With PBEsol + non-self-consistent spin-orbit coupling on rescaled r2SCAN geometries, we obtain for a free-standing 0.55 nm thick (0001) film of Pd2Si (P-62m) (3 atomic layers thick, each surface Pd/Si-terminated and cut 1.75 Å above the underlying Pd/Si layer, T = 300 K, current in the [11-20] direction) (remark: not checked against measurements) a conductance per unit width in the ballistic limit of 4.76 G₀/nm, a Sharvin conductance per unit cross section GSh/A of 0.681 ×10¹⁵ S/m², an area-normalized ballistic conductance relative to bulk of 1.95 and a σ/σ_bulk (same constant τ) of 1.13.
With r2SCAN on HSE06 geometries, we obtain for N_{O} in monoclinic HfO2 (P2_1/c) (charge 0, spin 1/2, on the O site with 3 Hf at a mean 2.08 Å, about C1 symmetry, nucleus: O with 3 Hf at 2.05 to 2.13 Å, 2.79 Å from the atom with the most spin) (remark: this charge is never the stable one) a ¹⁷O quadrupole coupling constant of -0.45 MHz and a spin density integrated over the atom's Voronoi cell of 0.031 electrons.
Calculations on the gas-phase reaction Hf(CH3O)(MeCp)2(CH3) + cyclo[NHSiH2NHSiH2] → Hf(cyclo[NSiH2NHSiH2])(CH3O)(MeCp)(CH3) + MeCpH (second reactant: a molecular model of a silazane ring of two Si; surface modeled: silicon nitride; MeCpH: 1-methylcyclopentadiene) with ωB97X-D3(BJ) (remark: a structure keeps a stray imaginary mode) yield a ΔS_rxn at 298 K and 1 bar of 40.2 J/(mol K) and a vibrational zero-point term in ΔrH of -6.4 kJ/mol.
With r2SCAN, we obtain for a Zn atom (bonded to 3 O; to 4 O without the defect; 1.65 Å from the defect) at an O vacancy (charge 0; the missing O was bonded to 2 In and 2 Zn; nearest metals Zn at 1.7 Å, In at 1.8 Å, In at 2.5 Å, Zn at 2.6 Å and Zn at 3.5 Å) in amorphous phase of In-Ga-Zn-O with 1:1:2 cation stoichiometry (remark: not checked against measurements; a learned potential made the glass; with the core hole its sign may differ) a ΔEB(Zn 1s, initial state) with respect to the pristine-film Zn average of 0.63 eV and an initial-state Zn 1s core-level binding energy shift relative to the same atom in the defect-free structure of 0.38 eV.
Calculations on a surface O atom (bonded to Si, and to Hf of the adsorbate; 0.3 Å below the adsorbate-free surface's top heavy atom) beside the adsorbed product of the step O-Hf(OMe)3* + H2O → O-Hf(OH)(OMe)2* + MeOH (earlier: Hf(OMe)4 monomer binds at O-H and loses OMe as MeOH) on silanol-terminated SiO2 (α-cristobalite, (101) face) with 4.9 single ≡Si–OH sites per nm² (adsorbate coverage of 0.61 per nm²) with HSE06 ΔSCF on r2SCAN+rVV10 geometries (remark: its lab check passed, but had no case like this; the product may have lower forms) yield a BE(O 1s) relative to E_vac of the surface prior to adsorption (single-line experimental calibration) of 537.00 eV and a ΔBE(O 1s) vs. the substrate peak of -0.95 eV.
With ωB97M-V//ωB97X-D3(BJ), we obtain for the gas-phase dissociative electron attachment e⁻ + GaCl(NEtMe) → GaCl⁻ + NEtMe (remark: not checked against measurements) a thermodynamic threshold (T = 0 K) of 0.57 eV.
With LDA on PBEsol geometries, we obtain for randomly placed Cl atoms on C sites in CTi (Fm-3m) (12% of C sites, equivalent to 5.8 per 100 total lattice sites) a g(EF), electronic density of states per atom at the Fermi level of 0.27 states/(eV atom).
Calculations on the reaction 3 Mo(s) + HCOOH(g) → Mo2C(s) + MoO2(s) + H2(g) with optB88-vdW//rev-vdW-DF2 (remark: not checked against measurements) yield an electronic reaction energy ΔEr of -3.18 eV, a Gibbs free energy change at 200 °C for gaseous reactants and products each at 1 bar of -3.03 eV, a Gibbs free energy change at 300 °C for gaseous reactants and products each at 1 bar of -2.95 eV and a Gibbs free energy change at 400 °C for gaseous reactants and products each at 1 bar of -2.87 eV.
Calculations on gaseous Fe(CO)4(SMe2) (name: tetracarbonyl(dimethyl sulfide)iron) with binary-encounter-Bethe (BEB) theory on Hartree-Fock orbitals with an ωB97M-V threshold (remark: not checked against measurements; its ionization threshold is unsure; Hartree-Fock's electronic state may differ from DFT's) yield a Maxwellian electron-impact ionization rate coefficient at Te = 2 eV of 5.2e-16 m³/s, a Maxwellian electron-impact ionization rate coefficient at Te = 3 eV of 3.3e-15 m³/s, a Maxwellian electron-impact ionization rate coefficient at Te = 5 eV of 2e-14 m³/s and a Maxwellian electron-impact ionization rate coefficient at Te = 10 eV of 1.2e-13 m³/s.
With r2SCAN+rVV10, we obtain for Fe single atom on a free-standing 1H-WS2 monolayer with a single O-for-S substitution in the top S layer (TS for passing through the sheet) an out-of-plane position relative to the sheet center plane of -0.02 Å, a Bader effective charge of Fe, positive for electron loss of 0.55 e, a local magnetic moment on the Fe atom from Hirshfeld partitioning of 1.75 μB, a net spin magnetization of 2 μB, a nearest-neighbor Fe–O distance of 2.12 Å and a nearest-neighbor Fe–W distance of 2.22 Å.
With ωB97M-V/C-PCM//B3LYP-D4, we obtain for Ge-Ge bond cleavage by HF in the germanium cluster model GeF3-GeH3 in water (associative pathway, 3 additional explicit waters, etchant concentration 1 mol/L) (remark: this method missed its lab check; the change with temperature is unreliable; ωB97M-V's barriers for Ge and SiGe are far above those from measured etch rates) a log₁₀(k_TST/s⁻¹) per bond (80 °C, [etchant] = 1 M) of -15.9.
Calculations on the reaction Ru(tmm)(CO)3* + O* → Ru(CO)3* + CH2C(CH2)CH2O* on Ru(0001) (tmm: trimethylenemethane) with harmonic transition-state theory on RPBE//rev-vdW-DF2 (remark: DFT didn't follow the whole path) yield a log10 of the forward rate constant in s⁻¹ at 200 °C, per site at unit coverages of -8.3, a log10 of the forward rate constant in s⁻¹ at 300 °C, per site at unit coverages of -4.6, a log10 of the forward rate constant in s⁻¹ at 400 °C, per site at unit coverages of -2.0 and a log₁₀(k_−1/s⁻¹), reverse step, per site with θ = 1 for each reacting adsorbate, T = 300 °C of -1.6.
With HSE06, we obtain for wurtzite-type AlN substituted with beryllium on 12.5% of the cation sites and compensating nitrogen vacancies on 4.17% of the nitrogen sites (zero pressure, one Al42Be6N46 SQS) a static relative permittivity εr normal to c at constant strain of 7.63 and a low-frequency dielectric constant for E ∥ c, clamped cell of 9.19.
With r2SCAN, we obtain for polar orthorhombic (Pca21) ZrO2 with Ge on 6.25% of the cation sites ((111) film at 0% biaxial strain, one quasi-random Zr30Ge2O64 cell) (remark: not checked against measurements) an a lattice parameter of 5.328 Å, a b-axis lattice constant of 5.044 Å and a cell parameter c of 5.075 Å.
With rev-vdW-DF2, we obtain for solid Ti(C9H7)(NMe2)Cl2 (C9H7 has SMILES c1cc[c-]2cccc2c1) (crystallizing as discrete molecules in P212121, with Z = 4 for the primitive cell) a mean Ti-Cl bond length of 2.286 Å, a mean Ti-N bond length of 1.881 Å, a mean Ti-C bond length of 2.378 Å, a shortest non-bonded Cl...H distance between molecules of 2.78 Å, a shortest non-bonded Cl...C distance between molecules of 3.36 Å and a shortest non-bonded C...H distance between molecules of 2.90 Å.
With r2SCAN+rVV10, we obtain for Sr in place of Al at the 180° domain wall on (10-10) in wurtzite AlN (the zigzag inversion boundary IDB*, charge -1, one defect per 93 Å² of wall, wall moving held flat) (remark: not checked against measurements) a barrier to domain-wall motion in the defect-free reference, same wall area of 3.109 eV.